Calculated properties

- Heusler MnFe2Si, -0.75% [001] uniaxial strain: PBEsol D(E) averaged from about 0.2 eV below to about 0.2 eV above E_F 0.984 states/eV per atom, average Fermi velocity 1.335 10⁵ m/s, near-E_F spin polarization 98.05 %, maximum site-projected spin moment 2.408 μB, ΔE vs. the undeformed cell -0.039 meV/atom, σ_uniaxial (tensile > 0) -0.234 GPa
- Y2NBi [P4/nmm, No. 129], +1% biaxial strain parallel to (110): PBEsol D(E) averaged from about 0.2 eV below to about 0.2 eV above E_F 0.105 states/eV per atom, ΔE vs. the undeformed cell 2.553 meV/atom, mean biaxial stress (tension positive) 1.777 GPa
- TiWC [P31m]: optPBE-vdW D(E) averaged from about 0.2 eV below to about 0.2 eV above E_F 0.513 states/eV per atom
- NiAu [P4/nmm]: WC D(E) averaged from about 0.2 eV below to about 0.2 eV above E_F 1.100 states/eV per atom, average Fermi velocity 2.333 10⁵ m/s, near-E_F spin polarization -63.44 %, maximum site-projected spin moment 0.544 μB
- Ge6SiC [P3m1, No. 156]: PBEsol D(E) averaged from about 0.2 eV below to about 0.2 eV above E_F 0.099 states/eV per atom
- W2MoCr [Fm-3m, No. 225]: LDA D(E) averaged from about 0.2 eV below to about 0.2 eV above E_F 0.522 states/eV per atom, average Fermi velocity 3.955 10⁵ m/s
- Ge [Cmcm, No. 63]: PBEsol D(E) averaged from about 0.2 eV below to about 0.2 eV above E_F 0.436 states/eV per atom, average Fermi velocity 14.21 10⁵ m/s
- YScAu2Ge2 [P3m1, No. 156], +1.6% biaxial strain parallel to (0001): rSCAN (remark: doubtful: the average over energy may be far from the value at the Fermi level itself, and can even change the other way) D(E) averaged from about 0.2 eV below to about 0.2 eV above E_F 0.242 states/eV per atom
- ZrNi2Si2 [I4/mmm], -0.75% uniaxial strain along [001]: LDA (VWN) D(E) averaged from about 0.2 eV below to about 0.2 eV above E_F 0.559 states/eV per atom
- MnCo3Ga4 [P4/mmm, No. 123], +3% [001] uniaxial strain: HISS D(E) averaged from about 0.2 eV below to about 0.2 eV above E_F 0.260 states/eV per atom, near-E_F spin polarization -33.71 %, maximum site-projected spin moment 4.331 μB, ΔE vs. the undeformed cell 3.030 meV/atom, σ_uniaxial (tensile > 0) -1.867 GPa
- Hf3TiC2N2 [Cmmm]: LAK D(E) averaged from about 0.2 eV below to about 0.2 eV above E_F 0.260 states/eV per atom
- NbTiMo2 [F-43m, No. 216], cell parameters taken from NbWMo2: PBEsol D(E) averaged from about 0.2 eV below to about 0.2 eV above E_F 1.054 states/eV per atom, average Fermi velocity 5.291 10⁵ m/s, orientationally averaged unscreened plasma frequency 7.667 eV, orientationally averaged ρλ figure of merit 5.226 10⁻¹⁶ Ω m²